First-principles data

When MoO2F2* → MoO2F* + F* on Mo(110) precovered with 7.1 CH3/nm² (surface cell area 1.12 nm²) is calculated with rev-vdW-DF2 (remark: the barrier may be too high, as the path starts above the reactants' lowest state; the saddle has no imaginary mode on a rigid slab), the Mo–F distance in the transition state, breaking bond is 3.04 angstrom, the q_ads(TS), net Bader charge is -2.35 e and the ZPE difference between transition state and initial state is -0.03 eV.